Calculated properties

Crystal	Functional	Remark	Thermochemical threshold energy at 0 K [eV]
dipolar dissociation (DD) channel e⁻ + BeBr2 → Br⁻ + [BeBr]⁺ + e⁻ (gas phase)	PBE0-D3(BJ)//ωB97X-D3(BJ)	not checked against measurements	10.09
the gas-phase dissociative electron attachment e⁻ + SO2Br2 → SO2Br + Br⁻	PBE0-D3(BJ)//ωB97X-D3(BJ)	not checked against measurements	-1.40
the gas-phase dissociative electron attachment e⁻ + CoH(CO) → Co(CO)⁻ + H	PBE0-D3(BJ)//ωB97X-D3(BJ)	not checked against measurements	2.18
gas-phase ion-pair formation e⁻ + TiPhCl3 → TiPhCl2⁺ (rearranged) + Cl⁻ + e⁻	ωB97M-V//ωB97X-D3(BJ)	not checked against measurements	8.09
gas-phase dissociative ionization e⁻ + SiCl3(OMe) → SiCl2(OMe) + Cl⁺ + 2 e⁻	B2GP-PLYP-D3(BJ)//ωB97X-D3(BJ)	not checked against measurements	17.63
gas-phase ion-pair formation e⁻ + SnH3(NEt2) → SnH2(NEt2)⁺ + H⁻ + e⁻	PBE0-D3(BJ)//ωB97X-D3(BJ)	not checked against measurements	8.76
electron-induced dipolar dissociation (DD) of an isolated TeO molecule into Te⁺ and O⁻	r²SCAN-D4//ωB97X-D3(BJ)	not checked against measurements	11.50
gas-phase dissociative electron attachment e⁻ + Cu(NHMe) → Cu + NHMe⁻	ωB97M-V//ωB97X-D3(BJ)	not checked against measurements	1.77